Calculated properties

formula; space group; system; theory; result
Ir; Fm3̄m, No. 225; Sc substituting for Ir at the (111) coherent twin boundary; r²SCAN; "scandium Bader net charge at the nearest site to the fault plane 1.59 e; shortest interatomic distance from Sc at the site adjacent to the fault plane (closest site) 2.734 Å; Bader charge of Sc far from the fault 1.60 e; Sc nearest-neighbour distance far from the fault plane 2.727 Å; relaxation volume Ω_rel in the bulk-like region distant from the fault 3.0 Å³"
2H-WS₂; P6₃/mmc, No. 194; Ge atom occupying a W lattice site (GeW); DD-RSH-CAM; "zero-phonon line (ZPL) for hole capture at q = -2 0.92 eV; lattice reorganization energy λ (h⁺ capture, initial q = -2) 0.04 eV; PL peak position for radiative hole capture by the -2 charge state 0.88 eV; emission bandwidth at room temperature for hole capture by a center of charge -2 0.11 eV"